Calculated properties

A surface Ge atom (bonded to 3 Ge, and to N of the adsorbate; 0.4 Å below the adsorbate-free surface's top heavy atom) beside intact adsorbed SiMe3(NHSiMe3) on bare Ge(100), with buckled dimers (p(2×2)) (coverage 0.78 per nm²) was studied in HSE06 ΔSCF on r2SCAN+rVV10 geometries (remark: its lab check passed, but had no case like this; a 3p hole stands in for the 3d one), where its Ge 3d5/2 binding energy (referenced to the vacuum level of the adsorbate-free surface, calibrated to one measured line) equals 34.32 eV and its Ge 3d5/2 binding energy shift relative to the substrate peak equals 0.50 eV.